Computed values

- Zn2AuMn in Fm-3m, No. 225: r2SCAN unscreened Drude plasma frequency ħω_p 7.19 eV, lowest bulk plasmon energy 12.72 eV, quasi-static Q_LSPR (−ε_1/ε_2) at 633 nm 0.92, opaque-surface solar absorptance α_sol 35 %, light transmittance τ_v of a 10 nm layer 46 %, mean imaginary part of the interband dielectric function from 800 to 2500 nm 11
- Mg2Ru3Ga5 in C2/c: r2SCAN DOS at the Fermi level 0.37 per eV per atom
- AlPd3Sc2 in P-3m1, No. 164: r2SCAN number of electrons in occupied 3d states per Sc atom 1.7, occupied Sc 3d band center relative to the Fermi level -2.66 eV, number of electrons in occupied 4d states per Pd atom 9.3, occupied Pd 4d band center relative to the Fermi level -3.73 eV, number of electrons in occupied 3p states per Al atom 2.5, occupied Al 3p band center relative to the Fermi level -3.09 eV
- Cs5PaSe5 in C2: r²SCAN+rVV10 volume 42.3 Å³/atom
- AlNi9La2 in Cmmm, No. 65: r2SCAN number of electrons in occupied 3p states per Al atom 2.4, occupied Al 3p band center relative to the Fermi level -3.36 eV
- PdNb3Ti4 in Pmmm, No. 47: r2SCAN plasma frequency ω_p 3.67 eV, rms electron group velocity at E_F 2.57 ×10⁵ m/s, electrical resistivity times electron MFP 10.2 ×10⁻¹⁶ Ω m², ω_p,min 2.84 eV, highest plasma frequency ω_p in any direction 4.62 eV, ρ × λ (best axis) 6.83 ×10⁻¹⁶ Ω m²
- Pt2YLa in Amm2, No. 38: r2SCAN DOS(E_F) (with SOC) 0.64 per eV per atom, cohesive energy E_c including the spin-orbit interaction 5.81 eV per atom
- PdPtGa4 in P4/mmm: r2SCAN shortest Pd–Ga distance 2.56 Å, shortest Pt–Ga distance 2.57 Å
- Fe2Si3 in P-4c2, No. 116: r2SCAN volume 11.7 Å³/atom
- Ba2Mn3Se6O18 in P2_1/c, No. 14: r²SCAN+U mean atoms-in-molecules (AIM) basin volume for Ba 24.1 Å^3, mean atoms-in-molecules (AIM) basin volume for Mn 9.1 Å^3, mean atoms-in-molecules (AIM) basin volume for Se 15.9 Å^3, mean atoms-in-molecules (AIM) basin volume for O 15.1 Å^3
- Al2RhCo in P4/mmm, No. 123: r2SCAN number of electrons in occupied 3d states per Co atom 8.0, occupied Co 3d band center relative to the Fermi level -2.06 eV, number of electrons in occupied 4d states per Rh atom 8.5, occupied Rh 4d band center relative to the Fermi level -3.57 eV, number of electrons in occupied 3p states per Al atom 2.2, occupied Al 3p band center relative to the Fermi level -4.48 eV
- SnRh6V in P4/mmm, No. 123: r2SCAN total magnetic moment per atom 0.00 μB per atom
- Al8Cu4Mg in I4/mmm, No. 139: r2SCAN mean imaginary part of the interband dielectric function from 800 to 2500 nm 84
- Tl2LiRb3F9 in P-3m1, No. 164: r2SCAN volume 16.8 Å³/atom
- AuSc3O in P4/mbm, No. 127: r2SCAN DOS(E_F) (with SOC) 0.46 per eV per atom
- Ba2Ag4Sn5 in Immm: r2SCAN hyperbolic window width 0.00 eV, mean imaginary part of the interband dielectric function from 800 to 2500 nm 39
- Sn3Pd4YSr2 in P-4m2, No. 115: r2SCAN enthalpy of formation -0.81 eV per atom
- In2Cu2PtPdZr2 in P-4m2, No. 115: r2SCAN mean imaginary part of the interband dielectric function from 800 to 2500 nm 25
- Al2Nb in Cmcm, No. 63: r2SCAN CIE 1976 lightness 76, CIELAB a* (+ red, − green) 0.00, yellowness (b*) 4, CIELAB chroma 4
- Li2YScAg2In2 in P-4m2: r2SCAN reflectance at 450 nm 46 %, reflectance at 550 nm 47 %, reflectance at 633 nm 48 %, reflectance at 650 nm 48 %
- ThPtAl in P-62m: r2SCAN incompressibility 129 GPa
- Ga6Pd5Y3 in Pmmn, No. 59: r2SCAN calculated E_g 0.00 eV
- ZnLaCa2 in P4mm, No. 99: r2SCAN plasma frequency ω_p 1.73 eV, rms electron group velocity at E_F 2.51 ×10⁵ m/s, electrical resistivity times electron MFP 45.1 ×10⁻¹⁶ Ω m², ω_p,min 0.52 eV, highest plasma frequency ω_p in any direction 2.08 eV, ρ × λ (best axis) 31.6 ×10⁻¹⁶ Ω m²
- SnCu4P10 in R3m, No. 160: r2SCAN m_n* parallel to the (001) plane 0.25 mₑ, effective mass of electrons along the crystallographic c axis 0.19 mₑ
- Bi6Rh7Y4 in Im-3m, No. 229: r2SCAN reflectance at 450 nm 48 %, reflectance at 550 nm 50 %, reflectance at 633 nm 51 %, reflectance at 650 nm 52 %
- Al2InZnY4 in R-3m, No. 166: r2SCAN electric field gradient (EFG) V_zz at zinc nuclei 0.50 ×10²¹ V/m², η_Q(Zn) 0.00, magnitude of C_Q(Zn) 1.47 MHz, maximum zinc nuclear quadrupole resonance (NQR) frequency 0.440 MHz, electric field gradient (EFG) V_zz at indium nuclei -0.57 ×10²¹ V/m², η_Q(In) 0.00
- KAgCoBr4 in I-4: r²SCAN+U+rVV10 hull distance 72 meV per atom, calculated density 3.95 g cm⁻³
- Cu3MnCa2Ge4 in P-4m2, No. 115: r2SCAN number of electrons in occupied 3d states per Mn atom 5.6, occupied Mn 3d band center relative to the Fermi level -2.86 eV, number of electrons in occupied 3d states per Cu atom 9.7, occupied Cu 3d band center relative to the Fermi level -3.38 eV, number of electrons in occupied 4s states per Ge atom 1.6, occupied Ge 4s band center relative to the Fermi level -8.56 eV
- Ta5Ge3 in I4/mcm, No. 140: r2SCAN ε″ (interband, 3 eV) 17, ε″ (interband, 5 eV) 12
- Pd5MgTe in P4/mmm, No. 123: r2SCAN (remark: metallic, and in good metals electrons carry most of the heat) electronic thermal conductivity κ_e at room temperature estimated using the Wiedemann-Franz law 34 W m-1 K-1, Pugh ratio (K/G) 2.72, v_l 4.59 km/s, transverse elastic wave velocity v_t 2.28 km/s, Debye velocity 2.56 km/s, θ_D 296 K, minimum phonon thermal conductivity 0.77 W m-1 K-1
- PdBiCa2O6 in P2_1/c, No. 14: r2SCAN mean atoms-in-molecules (AIM) basin volume for Ca 11.7 Å^3, mean atoms-in-molecules (AIM) basin volume for Bi 13.7 Å^3, mean atoms-in-molecules (AIM) basin volume for Pd 11.4 Å^3, mean atoms-in-molecules (AIM) basin volume for O 13.2 Å^3
- Co5Ta4Sb5 in I-4, No. 82: r2SCAN volume 18.1 Å³/atom